We ran HSE06 on r2SCAN geometries on an O atom (bonded to 3 Ga; 2.79 Å from the defect) at interstitial H (charge -1; as a hydroxyl; nearest metals Ga at 2.4 Å, Ga at 2.5 Å, Zn at 2.8 Å, Ga at 2.9 Å and Ga at 3.0 Å) in amorphous ternary oxide containing gallium and zinc in a mole ratio of 5 to 1 (remark: such values missed their lab check; a learned potential made the glass; metals trap two of the electrons; includes a lasting rearrangement of the glass) and found that its ¹⁷O C_Q is 5.56 MHz.

We ran r2SCAN+rVV10 on rev-vdW-DF2 geometries on an ordered monolayer of the carboxylic acid C11H5F17O2 (R-COOH → RCOO* + H*, R = 1H,1H,2H,2H-perfluorodecyl, H* on a surface anion) on clean α-Al2O3(1-102) surface (molecules packed at 2.05 per nm², 1 to a cell) (remark: this kind of calculation missed its lab check; such changes were mostly too negative) and found that its ΔWF upon coating (vacuum-level offset, band bending not included) is -1.09 eV.

When free-standing 2H-MoS2 monolayer with Lu at the Mo site is calculated with HSE06 (remark: not checked against measurements), the ΔHf(q = 0) vs hcp Lu and bcc Mo is 1.24 eV.

We ran optB88-vdW on rev-vdW-DF2 geometries on an ordered monolayer of the thiol C8H18S (R-SH → RS* + ½ H2, R = octyl) on bare Pd(111) (5.09 molecules per nm², 1 per cell) (remark: this kind of calculation missed its lab check; r2SCAN+rVV10's magnetism here may be an artefact; such changes were mostly too negative; noisy by about 0.05 eV) and found that its WF shift vs. uncoated substrate is -1.94 eV.